Simulation summary

With r²SCAN+U+rVV10, we obtain for V6O5F19 [Cm] a linear pressure coefficient of Eg of -11.7 meV/GPa, a calculated slope of Eg versus the natural logarithm of volume of 0.30 eV, a calculated volume deformation potential of the minimum direct band gap of 0.30 eV and a bulk modulus of 25.7 GPa. With r2SCAN, we obtain for NaMg(SO4)F·2H2O [P21/m] a linear pressure coefficient of Eg of 136 meV/GPa, a calculated slope of Eg versus the natural logarithm of volume of -5.98 eV, a calculated volume deformation potential of the minimum direct band gap of -6.37 eV and a bulk modulus of 43.8 GPa. Calculations on CsCuZrS₃ [Cmcm] with r2SCAN yield a linear pressure coefficient of Eg of -10.0 meV/GPa, a calculated slope of Eg versus the natural logarithm of volume of 0.41 eV, a calculated volume deformation potential of the minimum direct band gap of 0.41 eV and a bulk modulus of 40.8 GPa. With r2SCAN, we obtain for CaYSe2F [P4/nmm] a linear pressure coefficient of Eg of -42.9 meV/GPa, a calculated slope of Eg versus the natural logarithm of volume of 2.68 eV, a calculated volume deformation potential of the minimum direct band gap of 2.96 eV and a bulk modulus of 62.4 GPa. Calculations on OsC6N4H8Cl4 [P-1] with r²SCAN+rVV10 yield a linear pressure coefficient of Eg of -18.9 meV/GPa, a calculated slope of Eg versus the natural logarithm of volume of 0.29 eV, a calculated volume deformation potential of the minimum direct band gap of 0.09 eV, a d ln M/d ln V of 0.13 and a bulk modulus of 15.5 GPa. With r2SCAN, we obtain for Mg₃NF₃ [Pm3̄m] a linear pressure coefficient of Eg of 55.0 meV/GPa, a calculated slope of Eg versus the natural logarithm of volume of -6.57 eV, a calculated volume deformation potential of the minimum direct band gap of -6.57 eV and a bulk modulus of 120 GPa. With r²SCAN+rVV10, we obtain for C₁₄H₁₃AgF₆N₅P [P1̄] a linear pressure coefficient of Eg of -104 meV/GPa, a calculated slope of Eg versus the natural logarithm of volume of 1.60 eV, a calculated volume deformation potential of the minimum direct band gap of 1.47 eV and a bulk modulus of 15.5 GPa. With r2SCAN, we obtain for BaMnCm2S5 [I4/mcm] a linear pressure coefficient of Eg of -44.8 meV/GPa, a calculated slope of Eg versus the natural logarithm of volume of 2.87 eV, a calculated volume deformation potential of the minimum direct band gap of 2.16 eV, a d ln M/d ln V of 0.07 and a bulk modulus of 64.2 GPa.